Computed values

GFN1-xTB (tight binding) gives tetragonal ordered Ge0.125Si0.875 (No. 115) a volume per atom of 22 Å³ per atom.
PBE+D2 predicts that antifluorite Li2Te has a calculated energy gap of 2.5 eV.
LDA predicts that D019 Fe3Sn (P63/mmc) (no spin) has a density of electronic states g(E) within roughly 0.2 eV on either side of the Fermi level of 3.074 states/eV per atom.
SevenNet-0 (machine-learned potential) predicts that trigonal ordered Ga0.5In0.5Sb (No. 156) has a formation energy per atom of -0.1 eV per atom.
PBEsol predicts that BaH2 (Pnma) (+2.4% uniaxial strain along [100]) has a calculated smallest valence-to-conduction band gap at the same k-point of 3.152 eV.
HSE06 gives Li8GeO6 (P63cm) a calculated smallest valence-to-conduction band gap at the same k-point of 5.710 eV.
LDA predicts that a 2D slab of Ga4SSeTe2 (+1.2% equibiaxial in-plane strain) (remark: doubtful) has an ionisation energy of 5.7 eV.
PBEsol predicts that orthorhombic Cl3KNa2 (No. 71) (+2% strain applied along the [100] axis) has a volume per atom of 25 Å³ per atom.